According to HSEsol, a (11-20)-oriented InRhSrZn surface [No. 160] (film thickness 4.4 Å) has a calculated band gap of 0.00 eV. According to r2SCAN+SOC, Al2Lu3NSc3 [No. 42] has a calculated band gap of 0.00 eV. At the PBEsol+DMFT level, MoWB [P4/mbm] shows a calculated band gap of 0.00 eV. According to LDA, GeO4Si [No. 109] has a calculated band gap of 2.95 eV. At the HSE06 level, a (110)-oriented Cl6Fr2InSc surface [No. 225] (film thickness 15.4 Å) shows a calculated band gap of 4.04 eV. According to r2SCAN, Rh3Ru4 [No. 176] has a calculated band gap of 0.00 eV. According to r2SCAN, a (100)-oriented IrRuSi2Sr surface [No. 119] (film thickness 6.2 Å) has a calculated band gap of 0.00 eV. According to HSE06, a (110)-oriented Al4NiRh2Ru surface [No. 99] (film thickness 10.5 Å) has a calculated band gap of 0.00 eV. At the MGGAC level, a (11-20)-oriented Au2CaMg surface [No. 166] (film thickness 9.3 Å) shows a calculated band gap of 0.00 eV. According to sX-LDA, a (100)-oriented α-LiNbO6W surface (film thickness 7.0 Å) has a calculated band gap of 4.06 eV. According to HSE06, a (100)-oriented Be2P2Ra surface [No. 139] (film thickness 5.6 Å) has a calculated band gap of 0.52 eV. At the HISS level, a (110)-oriented Ru5Si4Ta surface [No. 123] (film thickness 8.2 Å) shows a calculated band gap of 0.00 eV. According to AM05, a (110)-oriented Au4CrPd4 surface [No. 139] (film thickness 11.9 Å) (remark: not the ground state) has a calculated band gap of 0.00 eV. According to HSE03, LaScP2 [R-3m] has a calculated band gap of 0.00 eV. At the HSE06 level, the (001) surface of BaIrP [Cmce] (15.4 Å film) shows a calculated band gap of 0.00 eV. At the PBEsol level, a (010)-oriented RuTi3 surface [No. 71] (film thickness 6.7 Å) shows a calculated band gap of 0.00 eV. At the evGW0@r2SCAN level, SSe7Zr4 [No. 160] shows a calculated band gap of 0.78 eV. At the HSE06 level, a (100)-oriented Cd2CuInS4 surface [No. 121] (film thickness 8.5 Å) shows a calculated band gap of 1.96 eV. According to HSE06, the (100) surface of LiCaAs [P4/nmm] (10.5 Å film) has a calculated band gap of 1.36 eV. According to r2SCAN, Ta3W4 [I4/mmm] has a calculated band gap of 0.00 eV. According to TM, the (100) surface of Si2CGe [Fmm2] (5.2 Å film) has a calculated band gap of 0.15 eV. According to HSE06, a (001)-oriented BaRuY3 surface [No. 51] (film thickness 13.3 Å) has a calculated band gap of 0.00 eV. At the HISS level, MgCu2Zn4 [R-3m] shows a calculated band gap of 0.00 eV. At the RS-DDH level, PoS3Sr4 [No. 221] shows a calculated band gap of 3.44 eV.